First-principles data

Formula & Functional & Remark & Thermochemical onset at 0 K [eV] \\
\hline
the gas-phase ion-pair formation e⁻ + Mn2(CO)10 → Mn(CO)5⁺ + Mn(CO)5⁻ + e⁻ & r²SCAN-D4//ωB97X-D3(BJ) & not checked against measurements & 6.81 \\
the gas-phase dissociative ionization e⁻ + ZrF3(OH) → ZrF2(OH)⁺ + F + 2 e⁻ & r²SCAN-D4//ωB97X-D3(BJ) & not checked against measurements & 13.99 \\